First-principles data

Sc_Hf-Cu_i in monoclinic hafnium oxide (P2_1/c) was studied in HSE06, where its metastable (0/−) acceptor level above the valence band equals 5.21 eV, its metastable (0/−) acceptor level below the conduction band equals 0.48 eV, its metastable (−/2−) double acceptor level above the valence band equals 4.88 eV and its metastable (−/2−) double acceptor level below the conduction band equals 0.81 eV.